Computed values

crystal; symmetry; system; theory; remark; result
Nb2O11P2Sr; R-3m, rhombohedral; hole transport; HSE06+SOC; -; "Seebeck coefficient (1e+18 cm⁻³ doping, 600 K) 790 uV/K; Seebeck coefficient (1e+19 cm⁻³ doping, 600 K) 592 uV/K; Seebeck coefficient (1e+20 cm⁻³ doping, 600 K) 393 uV/K; Seebeck coefficient (1e+21 cm⁻³ doping, 600 K) 192 uV/K"
BeCu2Se4Si; I-42m, tetragonal; n-type carriers; HSE06+SOC; -; "Seebeck coefficient (1e+18 cm⁻³ doping, 600 K) -542 uV/K; Seebeck coefficient (1e+19 cm⁻³ doping, 600 K) -346 uV/K; Seebeck coefficient (1e+20 cm⁻³ doping, 600 K) -168 uV/K; Seebeck coefficient (1e+21 cm⁻³ doping, 600 K) -77 uV/K"
Bi2O4Sr; R-3m, rhombohedral; n-type carriers; HSE06+SOC; -; "Seebeck coefficient (1e+18 cm⁻³ doping, 600 K) -763 uV/K; Seebeck coefficient (1e+19 cm⁻³ doping, 600 K) -565 uV/K; Seebeck coefficient (1e+20 cm⁻³ doping, 600 K) -366 uV/K; Seebeck coefficient (1e+21 cm⁻³ doping, 600 K) -168 uV/K"
ordered W0.5Mo0.5Se2; P-6m2, hexagonal; n-type carriers; HSE06+SOC; -; "Seebeck coefficient (1e+18 cm⁻³ doping, 600 K) -648 uV/K; Seebeck coefficient (1e+19 cm⁻³ doping, 600 K) -450 uV/K; Seebeck coefficient (1e+20 cm⁻³ doping, 600 K) -264 uV/K; Seebeck coefficient (1e+21 cm⁻³ doping, 600 K) -115 uV/K"
B12ClCs3H12; R-3m, rhombohedral; n-type carriers; HSE06+SOC; -; "Seebeck coefficient (1e+18 cm⁻³ doping, 600 K) -481 uV/K; Seebeck coefficient (1e+19 cm⁻³ doping, 600 K) -287 uV/K; Seebeck coefficient (1e+20 cm⁻³ doping, 600 K) -128 uV/K"
B6Sr; Pm-3m, cubic; hole transport; HSE06+SOC; -; "Seebeck coefficient (1e+18 cm⁻³ doping, 600 K) 234 uV/K; Seebeck coefficient (1e+19 cm⁻³ doping, 600 K) 376 uV/K; Seebeck coefficient (1e+20 cm⁻³ doping, 600 K) 199 uV/K; Seebeck coefficient (1e+21 cm⁻³ doping, 600 K) 72 uV/K"
CaGe2O5; P-1, triclinic; hole transport; HSE06+SOC; -; "Seebeck coefficient (1e+18 cm⁻³ doping, 600 K) 780 uV/K; Seebeck coefficient (1e+19 cm⁻³ doping, 600 K) 582 uV/K; Seebeck coefficient (1e+20 cm⁻³ doping, 600 K) 383 uV/K; Seebeck coefficient (1e+21 cm⁻³ doping, 600 K) 187 uV/K"
Cu2HgSiTe3S; Cm; electrons; r2SCAN+SOC; The undoped crystal's own electrons and holes change the coefficient by 10 μV/K or more up to 10¹⁹ per cm³ at 600 K and up to 10¹⁹ at 900 K, and the second set's often at heavier doping and lower temperature too. Those values hang on the gap, and on giving electrons and holes the same relaxation time. r2SCAN usually makes a gap too narrow. HSE06 gives these bands a gap of 0.70 eV; "Seebeck coefficient (1e+18 cm⁻³ doping, 600 K) -121 uV/K; Seebeck coefficient (1e+19 cm⁻³ doping, 600 K) -190 uV/K; Seebeck coefficient (1e+20 cm⁻³ doping, 600 K) -90 uV/K"
Ba2CaO6W; I4/m, tetragonal; n-type carriers; r2SCAN+SOC; -; "Seebeck coefficient (1e+18 cm⁻³ doping, 600 K) -692 uV/K; Seebeck coefficient (1e+19 cm⁻³ doping, 600 K) -494 uV/K; Seebeck coefficient (1e+20 cm⁻³ doping, 600 K) -300 uV/K; Seebeck coefficient (1e+21 cm⁻³ doping, 600 K) -129 uV/K"
La4S4Te3; C2/m, monoclinic; hole transport; HSE06+SOC; -; "Seebeck coefficient (1e+18 cm⁻³ doping, 600 K) 687 uV/K; Seebeck coefficient (1e+19 cm⁻³ doping, 600 K) 488 uV/K; Seebeck coefficient (1e+20 cm⁻³ doping, 600 K) 290 uV/K; Seebeck coefficient (1e+21 cm⁻³ doping, 600 K) 96 uV/K"
AlCuS4Sn; Imma, orthorhombic; hole transport; r2SCAN+SOC; The undoped crystal's own electrons and holes change the coefficient by 10 μV/K or more up to 10¹⁸ per cm³ at 600 K and up to 10¹⁹ at 900 K, and the second set's often at heavier doping and lower temperature too. Those values, of which some even have their sign reversed, hang on the gap, and on giving electrons and holes the same relaxation time. r2SCAN usually makes a gap too narrow. HSE06 gives these bands a gap of 1.46 eV; "Seebeck coefficient (1e+18 cm⁻³ doping, 600 K) 744 uV/K; Seebeck coefficient (1e+19 cm⁻³ doping, 600 K) 565 uV/K; Seebeck coefficient (1e+20 cm⁻³ doping, 600 K) 367 uV/K; Seebeck coefficient (1e+21 cm⁻³ doping, 600 K) 171 uV/K"
Cd2P3Cl; C2/c; electrons; r2SCAN+SOC; -; "Seebeck coefficient (1e+18 cm⁻³ doping, 600 K) -523 uV/K; Seebeck coefficient (1e+19 cm⁻³ doping, 600 K) -327 uV/K; Seebeck coefficient (1e+20 cm⁻³ doping, 600 K) -150 uV/K; Seebeck coefficient (1e+21 cm⁻³ doping, 600 K) -36 uV/K"
CaS4Sc2; Pnma, orthorhombic; hole transport; HSE06+SOC; -; "Seebeck coefficient (1e+18 cm⁻³ doping, 600 K) 583 uV/K; Seebeck coefficient (1e+19 cm⁻³ doping, 600 K) 386 uV/K; Seebeck coefficient (1e+20 cm⁻³ doping, 600 K) 198 uV/K; Seebeck coefficient (1e+21 cm⁻³ doping, 600 K) 78 uV/K"
K2O12P4Pb; I-4, tetragonal; n-type carriers; r2SCAN+SOC; -; "Seebeck coefficient (1e+18 cm⁻³ doping, 600 K) -684 uV/K; Seebeck coefficient (1e+19 cm⁻³ doping, 600 K) -486 uV/K; Seebeck coefficient (1e+20 cm⁻³ doping, 600 K) -289 uV/K; Seebeck coefficient (1e+21 cm⁻³ doping, 600 K) -104 uV/K"
Ge2MgO6Sr; C2/c, monoclinic; n-type carriers; HSE06+SOC; -; "Seebeck coefficient (1e+18 cm⁻³ doping, 600 K) -463 uV/K; Seebeck coefficient (1e+19 cm⁻³ doping, 600 K) -269 uV/K; Seebeck coefficient (1e+20 cm⁻³ doping, 600 K) -103 uV/K"
BF4Ga; Pnma, orthorhombic; n-type carriers; HSE06+SOC; -; "Seebeck coefficient (1e+18 cm⁻³ doping, 600 K) -631 uV/K; Seebeck coefficient (1e+19 cm⁻³ doping, 600 K) -433 uV/K; Seebeck coefficient (1e+20 cm⁻³ doping, 600 K) -242 uV/K; Seebeck coefficient (1e+21 cm⁻³ doping, 600 K) -96 uV/K"
Cs2Pt3S4; Fmmm, orthorhombic; hole transport; r2SCAN+SOC; -; "Seebeck coefficient (1e+18 cm⁻³ doping, 600 K) 722 uV/K; Seebeck coefficient (1e+19 cm⁻³ doping, 600 K) 524 uV/K; Seebeck coefficient (1e+20 cm⁻³ doping, 600 K) 327 uV/K; Seebeck coefficient (1e+21 cm⁻³ doping, 600 K) 139 uV/K"
Be5Hf; P6/mmm, hexagonal; hole transport; r2SCAN+SOC; The undoped crystal's own electrons and holes change the coefficient by 10 μV/K or more up to 10²¹ per cm³ at 300 K, up to 10²¹ at 600 K and up to 10²¹ at 900 K, and the second set's often at heavier doping and lower temperature too. Those values hang on the overlap, and on giving electrons and holes the same relaxation time. HSE06 gives these bands no gap; "Seebeck coefficient (1e+18 cm⁻³ doping, 600 K) 16 uV/K; Seebeck coefficient (1e+19 cm⁻³ doping, 600 K) 16 uV/K; Seebeck coefficient (1e+20 cm⁻³ doping, 600 K) 16 uV/K; Seebeck coefficient (1e+21 cm⁻³ doping, 600 K) 17 uV/K"
ordered Mg0.75Zn0.25O; Cm, monoclinic; n-type carriers; HSE06+SOC; -; "Seebeck coefficient (1e+18 cm⁻³ doping, 600 K) -445 uV/K; Seebeck coefficient (1e+19 cm⁻³ doping, 600 K) -252 uV/K; Seebeck coefficient (1e+20 cm⁻³ doping, 600 K) -92 uV/K"
BBa3O3P; P63/mmc, hexagonal; n-type carriers; HSE06+SOC; -; "Seebeck coefficient (1e+18 cm⁻³ doping, 600 K) -659 uV/K; Seebeck coefficient (1e+19 cm⁻³ doping, 600 K) -461 uV/K; Seebeck coefficient (1e+20 cm⁻³ doping, 600 K) -268 uV/K; Seebeck coefficient (1e+21 cm⁻³ doping, 600 K) -110 uV/K"
Ba2O3Pt; Immm, orthorhombic; n-type carriers; HSE06+SOC; -; "Seebeck coefficient (1e+18 cm⁻³ doping, 600 K) -672 uV/K; Seebeck coefficient (1e+19 cm⁻³ doping, 600 K) -474 uV/K; Seebeck coefficient (1e+20 cm⁻³ doping, 600 K) -279 uV/K; Seebeck coefficient (1e+21 cm⁻³ doping, 600 K) -100 uV/K"
B2CS; I-42d, tetragonal; n-type carriers; r2SCAN+SOC; -; "Seebeck coefficient (1e+18 cm⁻³ doping, 600 K) -568 uV/K; Seebeck coefficient (1e+19 cm⁻³ doping, 600 K) -371 uV/K; Seebeck coefficient (1e+20 cm⁻³ doping, 600 K) -186 uV/K; Seebeck coefficient (1e+21 cm⁻³ doping, 600 K) -54 uV/K"
Au3P7Sn; P21/m, monoclinic; n-type carriers; HSE06+SOC; -; "Seebeck coefficient (1e+18 cm⁻³ doping, 600 K) -367 uV/K; Seebeck coefficient (1e+19 cm⁻³ doping, 600 K) -300 uV/K; Seebeck coefficient (1e+20 cm⁻³ doping, 600 K) -123 uV/K; Seebeck coefficient (1e+21 cm⁻³ doping, 600 K) -61 uV/K"
ZrRhSb; F-43m; electrons; r2SCAN+SOC; The undoped crystal's own electrons and holes change the coefficient by 10 μV/K or more up to 10¹⁸ per cm³ at 900 K, and the second set's often at heavier doping and lower temperature too. Those values hang on the gap, and on giving electrons and holes the same relaxation time. HSE06 gives these bands a gap of 1.49 eV; "Seebeck coefficient (1e+18 cm⁻³ doping, 600 K) -746 uV/K; Seebeck coefficient (1e+19 cm⁻³ doping, 600 K) -548 uV/K; Seebeck coefficient (1e+20 cm⁻³ doping, 600 K) -351 uV/K; Seebeck coefficient (1e+21 cm⁻³ doping, 600 K) -167 uV/K"